DFT results

| Formula | Symmetry | Theory | Result |
|---|---|---|---|
| CoPdSn₄ | R3̄m | r²SCAN | mean Bader basin volume (Co) 15.1 Å³; mean Bader basin volume (Pd) 20.8 Å³; mean Bader basin volume (Sn) 22.4 Å³ |
| CuAlAt₄ | I4̄ | r²SCAN+rVV10 | mean Bader basin volume (Cu) 18.1 Å³; mean Bader basin volume (Al) 8.6 Å³; mean Bader basin volume (At) 51.0 Å³ |
| MgAg₂Zn₁₀ | Fmmm | r²SCAN | mean Bader basin volume (Mg) 7.6 Å³; mean Bader basin volume (Ag) 18.9 Å³; mean Bader basin volume (Zn) 16.0 Å³ |
| Ba₂Ni₃As₄ | Fmmm | r²SCAN | mean Bader basin volume (Ba) 27.6 Å³; mean Bader basin volume (Ni) 14.6 Å³; mean Bader basin volume (As) 26.6 Å³ |
| MnRh₇ | Fm3̄m | r²SCAN | mean Bader basin volume (Mn) 9.7 Å³; mean Bader basin volume (Rh) 14.3 Å³ |
| LaAg2SbSe4 | Imma | r²SCAN+rVV10 | mean Bader basin volume (Ag) 20.2 Å³; mean Bader basin volume (La) 21.4 Å³; mean Bader basin volume (Sb) 22.6 Å³; mean Bader basin volume (Se) 28.6 Å³ |
| La₆CoRhIr₂ | R3 | r²SCAN | mean Bader basin volume (La) 27.7 Å³; mean Bader basin volume (Co) 25.8 Å³; mean Bader basin volume (Rh) 31.1 Å³; mean Bader basin volume (Ir) 33.7 Å³ |
| CoRh₂Se₂ | Ibam | r²SCAN | mean Bader basin volume (Co) 10.3 Å³; mean Bader basin volume (Rh) 15.4 Å³; mean Bader basin volume (Se) 17.0 Å³ |